First-principles data

| Compound | Space group | Functional | Volume per atom [Å^3/atom] |
|---|---|---|---|
| tetragonal CaPt2Ge2 | P4/nmm, No. 129 | r²SCAN+rVV10 | 18.5 |